First-principles data

ZrCuIn (space group P63mc) by DFT (LDA) -> volume 18 Å³ per atom
orthorhombic AgAuCuSbS4 (space group P222) by MGGAC -> hole mass (harmonic mean over directions) 0.690 m_e